Computed values

According to r²SCAN with HSE06 band edges, F on O's site in Ag10Si4O13 (space group P-1) (site 2i at 0.02 0.79 0.12) has a (1+/0) defect level above the top of the valence band of 1.58 eV and a (1+/0) defect level below the bottom of the conduction band of 0.05 eV. At the RPA+ on r²SCAN's orbitals level, lanthanum-vacancy-assisted migration of lanthanum-site tin in hexagonal lanthanum oxide (q = -2) (remark: this method missed its lab check) shows a diffusion barrier in the (0 0 1) plane of 1.86 eV. According to HSE06, Sb on Sn's site next to a vacancy of O in rutile SnO2 (space group P42/mnm) has a (3+/1+) defect level above the top of the valence band of 1.61 eV and a (3+/1+) defect level below the bottom of the conduction band of 1.23 eV. According to HSE06, the (110) surface of BaAl2Te4 (space group P4/nbm) (ending in half a plane of Ba over Te, from the bulk band edges) has an ionization potential (IP) of 4.2 eV. At the r2SCAN level, a rhombohedral GaFe(02-21) slab (space group #166) (2 Ga termination above 2 Fe and Fe) shows a work function Φ of 4.4 eV. According to HSE06, an orthorhombic rubidium tetrafluoroberyllate(001) slab (space group #62) (Rb termination above 2 F, from the bulk band edges) has an ionization potential (IP) of 8.3 eV. According to r2SCAN, a random alloy of (YxSc1−x)2O3 (x = 0.75) (space group #206) has a mean first-shell distance R for Y–O pairs of 2.27 Å and a mean first-shell distance R for Sc–O pairs of 2.17 Å. According to HSE06, an orthorhombic VGaMgO4(101) slab (space group #74) (half a plane of O termination above MgV2, from the bulk band edges) has an electron affinity χ of 3.4 eV. According to HSE06, a tin-on-zinc antisite defect (Sn_Zn) in tetragonal SnZn2SiAs4 (space group #82) (crystallographic site 2a located at 0, 0, 0) has a (2+/1+) defect level above the top of the valence band of 1.27 eV, a (2+/1+) defect level below the bottom of the conduction band of 0.09 eV, a (1+/0) defect level above the top of the valence band of 1.32 eV and a (1+/0) defect level below the bottom of the conduction band of 0.04 eV. According to DD-RSH-CAM, tin at the indium position (Sn_In) in double perovskite InBa2SbO6 has a (1+/0) defect level above the top of the valence band of 3.87 eV and a (1+/0) defect level below the bottom of the conduction band of 0.00 eV. At the r²SCAN with HSE06 band edges level, a cadmium interstitial (Cd_i) in orthorhombic ZnCdS2 (space group #26) (at the allowed chemical potentials that minimize its formation energy) (remark: further charges may be stable) shows a formation energy (E_F = E_g/2) of 1.58 eV. At the r2SCAN level, an orthorhombic RuPuB2(101) slab (space group #62) (Ru termination above 2 Pu) shows a surface formation energy of 1.9 J/m².